Simulation summary

Calculations on the reaction Ru(Me-amd)2(CO)2* → Ru(Me-amd)2(CO)* + CO* on Ru(0001) precovered with 10.1 H per nm² (1.59 nm² cell, Me-amd: N,N'-dimethylacetamidinate) with optB88-vdW//rev-vdW-DF2 (remark: the same calculation in rev-vdW-DF2 missed its lab check on clean surfaces' barriers; the search may have missed a lower arrangement of the layer; it binds differently on the clean surface) yield a transition-state energy relative to that on the clean surface, both referenced to the gas phase of 0.44 eV.

With r2SCAN+rVV10//rev-vdW-DF2, we obtain for the dissociation of Mo(N(CH$_3$)$_2$)4* into Mo(CH$_3$NCH$_2$)(N(CH$_3$)$_2$)3* and H* on Mo(110) with 24.0 preadsorbed B atoms per nm² (1.75 nm² surface supercell) (remark: the same calculation in rev-vdW-DF2 missed its lab check on clean surfaces' barriers; the search may have missed a lower arrangement of the layer; the clean surface's value is doubtful; the clean surface's cell may differ in width) a transition-state energy relative to that on the clean surface, both referenced to the gas phase of 0.48 eV.

Calculations on the reaction O2* → 2 O* on Rh(111) precovered with 2.0 CH2CHCH2 per nm² (1.01 nm² cell) with rev-vdW-DF2 (remark: this method missed its lab check on clean surfaces' barriers; the clean surface's value is doubtful) yield a transition-state energy relative to that on the clean surface, both referenced to the gas phase of -0.17 eV.